Simulation summary

[r2SCAN] LiBH3 (space group C2/m) (remark: the crystal is unstable): decomposition energy per H2 released = 0.56 eV per molecule
[r2SCAN] potassium iron aluminum hydride KFeAlH6 (space group Imma) (remark: the crystal is unstable): decomposition energy per H2 released = -0.24 eV per molecule
[r2SCAN] strontium magnesium hydride Sr2Mg3H10 (space group C2/m): decomposition energy per H2 released = 0.78 eV per molecule, relative mass loss Δm/m_0 for the first H2 release step = 0.78 %
[r2SCAN] potassium lithium beryllium hydride KLiBeH4 (space group P63) (remark: the crystal is unstable): decomposition energy per H2 released = 0.54 eV per molecule
[r2SCAN] cotunnite-type SrH2 (space group Pnma): decomposition energy per H2 released = 1.98 eV per molecule, relative mass loss Δm/m_0 for the first H2 release step = 2.25 %
[r2SCAN+rVV10] Na2GaH5 (space group I41/amd) (remark: the crystal is unstable): decomposition energy per H2 released = -0.16 eV per molecule